Calculated properties

We ran rSCAN on MnCu4Hg5 (P4/mmm) and found that its density of states within about 0.2 eV of the Fermi energy is 0.293 states/eV per atom and its largest local spin magnetic moment μ_spin is 4.039 Bohr magnetons.

We ran LAK on Pt5CuP (P4/mmm) and found that its density of states within about 0.2 eV of the Fermi energy is 0.709 states/eV per atom.